Calculated properties

At the PBE+D3(BJ) level, SiZr2GeO8 (Pmm2) (at 2 GPa) shows a calculated direct band gap of 1.708 eV.

At the HSE06@PBE level, Al6WO12 (R-3) shows a calculated direct band gap of 5.057 eV.

According to GGA-PBE, YSc2InN4 (I4/mmm) (-1.6% uniaxial strain along [110]) has a calculated direct band gap of 0.655 eV.

According to r²SCAN+rVV10, PbGeSi2O8 (P3m1) has a calculated direct band gap of 1.311 eV.

According to DFT-LDA, HgZnTe2 (P-4m2) has a calculated direct band gap of 0.217 eV.

At the HSE06@PBE level, In2Ga2Se3Te (P3m1) shows a calculated direct band gap of 0.755 eV.

At the revPBE level, TaNbO5 (Pm) shows a calculated direct band gap of 2.541 eV.

At the GGA-PBE level, Al2SbAs (P-4m2) shows a calculated direct band gap of 0.878 eV.

At the HSE06@PBE level, Na2Bi2S3Se (Imm2) (-1.2% uniaxial strain along [010]) shows a calculated direct band gap of 1.220 eV.

At the HSE level, BaSrZr2O6 (Amm2) (-2.4% uniaxial strain along [001]) shows a calculated direct band gap of 4.969 eV.

According to HSE06@PBE, MgZnIn4O8 (F-43m) has a calculated direct band gap of 2.973 eV.

At the DFT-LDA level, alpha-tin selenide (+1.5% uniaxial strain along [010]) shows a calculated direct band gap of 0.616 eV. As measured, unstrained SnSe (Pnma) has a smallest direct gap of 1.3 eV.